Calculated properties

According to r2SCAN with HSE06's shift, amorphous 62Ta2O5-38Al2O3 (mol%) (remark: a learned potential made the glass) has a theoretical optical gap E_opt from Tauc extrapolation of 4.81 eV and a RI at 633 nm of 2.000.

At the r2SCAN+rVV10 level, (SnO2)0.556(GeO2)0.333(Ga2O3)0.111 glass (remark: a learned potential made the glass) shows a ρ of 5.726 g/cm³, a modulus of elasticity in tension of 103 GPa, an average cation CN of 5.29, a bond length (mean) of 1.973 Å and an energy of formation from the elements of -1.75 eV per atom.

According to r2SCAN+rVV10, amorphous Sb13Te87 (remark: a learned potential made the glass) has a modulus of elasticity in tension of 20.5 GPa, a mean coordination number of 2.42, a bond length (mean) of 2.880 Å and an energy of formation from the elements of 0.0860 eV per atom.

According to DFT (r2SCAN), Si32Te53S15 glass (at.%) (remark: a learned potential made the glass) has a zero-frequency dielectric constant of 9.25.

At the r2SCAN+rVV10 level, (SiO2)0.64(Al2O3)0.163(CaO)0.198 glass (remark: a learned potential made the glass) shows a ρ of 2.609 g/cm³, a modulus of elasticity in tension of 75.9 GPa, an average cation CN of 4.41, a bond length (mean) of 1.853 Å and an energy of formation from the elements of -3.11 eV per atom.

According to r2SCAN with HSE06's shift, amorphous Hf87Zr13 oxide (remark: a learned potential made the glass) has a theoretical optical gap E_opt from Tauc extrapolation of 5.29 eV and a RI at 633 nm of 2.108.

At the r2SCAN with HSE06's shift level, (Bi2O3)0.136(TeO2)0.864 glass (remark: a learned potential made the glass) shows a theoretical optical gap E_opt from Tauc extrapolation of 3.46 eV and a RI at 633 nm of 2.265.

At the r2SCAN+rVV10 level, (In2O3)0.562(HfO2)0.438 glass (remark: a learned potential made the glass) shows a ρ of 7.708 g/cm³, a modulus of elasticity in tension of 120 GPa, an average cation CN of 5.89, a bond length (mean) of 2.147 Å and an energy of formation from the elements of -2.39 eV per atom.

According to hybrid DFT (HSE06), (SiO2)0.523(Al2O3)0.163(SrO)0.314 glass (remark: a learned potential made the glass) has a theoretical energy gap including band tails of 5.54 eV.

According to r2SCAN+rVV10, In7Ge27Te30Se36 glass (at.%) (remark: a learned potential made the glass) has a ρ of 4.996 g/cm³, a modulus of elasticity in tension of 21.2 GPa, a mean coordination number of 2.80, a bond length (mean) of 2.566 Å and an energy of formation from the elements of -0.143 eV per atom.

At the DFT (r2SCAN) level, amorphous Mg50Si50 oxynitride with 12% N (remark: a learned potential made the glass) shows a form. energy of -2.681 eV per atom.

According to DFT (r2SCAN), amorphous Si57Y23Ge20 oxide (remark: a learned potential made the glass) has a zero-frequency dielectric constant of 6.83.